Calculated properties

Q: What does DFT-PBEsol give for the chromium nitride Cr₃N₂ [R3̄m, no. 166] (-0.8% axial strain in the [11̄00] direction)?
A: The lowest optical phonon at the zone centre (negative if imaginary) is 178.0 cm⁻¹.

Task: estimate the vdW-DF3-opt2 result for LiHTe [P2₁/m, no. 11].
Answer: lowest optical phonon at the zone centre (negative if imaginary) -311.3 cm⁻¹

Q: What does DFT (r2SCAN) give for Zn₇S₃Te₄ [Imm2, no. 44]?
A: The lowest optical phonon at the zone centre (negative if imaginary) is 38.11 cm⁻¹.

Task: estimate the PET-OMat-S (machine-learned potential) result for the Nb-Ta-Mo compound NbTaMo₄ [Cmmm, no. 65] ([100]–[001] shear strain: +3%).
Answer: lowest optical phonon at the zone centre (negative if imaginary) 152.6 cm⁻¹

Task: estimate the PET-OMAD-S (machine-learned potential) result for the W-Pt-Cu compound WPt₂Cu [P4/mmm, no. 123] ((100) in-plane biaxial strain of -1.5%).
Answer: lowest optical phonon at the zone centre (negative if imaginary) 102.1 cm⁻¹

Q: What does rVV10 give for SnSb₄Se₇ [P3̄m1, no. 164]?
A: The lowest optical phonon at the zone centre (negative if imaginary) is 18.33 cm⁻¹.

Q: What does DFT-PBEsol give for the zirconium tantalum aluminum carbide ZrTaAlC [P6₃mc, no. 186]?
A: The lowest optical phonon at the zone centre (negative if imaginary) is 64.45 cm⁻¹, the resistivity from phonons at 300 K (in the basal plane) is 16.12 μΩ cm, the resistivity from phonons at 300 K (along c) is 18.20 μΩ cm, the electron-phonon coupling constant λ is 0.219 and the electrons' mean free path at 300 K is 12.12 nm.

Q: What does r²SCAN+D3(BJ) give for Bi3S3Te2 [I4/mmm]?
A: The lowest optical phonon at the zone centre (negative if imaginary) is -150.5 cm⁻¹.

Task: estimate the PET-OMat-S (machine-learned potential) result for Pt5Rh [P4/mmm].
Answer: lowest optical phonon at the zone centre (negative if imaginary) 49.00 cm⁻¹

Q: What does MACE-MPA-0 (machine-learned potential) give for SnTaAsO₆ [P312, no. 149]?
A: The lowest optical phonon at the zone centre (negative if imaginary) is -134.6 cm⁻¹.

Task: estimate the DFT (r2SCAN) result for FeSi-type RuGe (+2% uniaxial deformation along [111], cell otherwise fixed).
Answer: lowest optical phonon at the zone centre (negative if imaginary) 116.5 cm⁻¹

Q: What does SevenNet-l3i5 (machine-learned potential) give for Mg2Cd4TeSSe4 [C2/m] (-2.25% biaxial strain in the (001) plane)?
A: The lowest optical phonon at the zone centre (negative if imaginary) is 42.02 cm⁻¹.